Simulation summary

substitutional C on an O site with added H near the amorphous Al2O3/amorphous InGaZnO4 interface, 0.1 Å into the amorphous InGaZnO4 from interface 2; HISS (remark: one site in one model; the glass itself may hold the carrier; the passivant doesn't stay bonded at the defect; the defect moves or rebonds away from this site; includes a wider rearrangement of the stack; an unsure charge correction; its depth differs with its charge; the same calculation in HSE06 missed its lab check); transition level above valence band of amorphous InGaZnO4 (+7/+3) 3.09 eV
C on O's site with added H near the interface of amorphous SiO2 on amorphous InGaZnO4 (model 2), 1.9 Å into the amorphous InGaZnO4 from interface 1; HSE06 (remark: one site in one model; one charge is only metastable; the glass itself may hold the carrier; includes a wider rearrangement of the stack; its depth differs with its charge; this method missed its lab check); transition level above valence band of amorphous InGaZnO4 (+3/+2) 3.08 eV
near-interface Zn_Hf in an a-HfO2/a-InGaZnO4 stack, 2.6 Å into the amorphous HfO2 from interface 2, at a site bonded to 6 O; HSE06 (remark: one site in one model; a metastable level; this method missed its lab check); transition level above valence band of amorphous InGaZnO4 (-1/-2) 1.45 eV; transition level below conduction band of amorphous InGaZnO4 (-1/-2) 1.18 eV; transition level above valence band of amorphous HfO2 (-1/-2) 0.99 eV; transition level below conduction band of amorphous HfO2 (-1/-2) 4.57 eV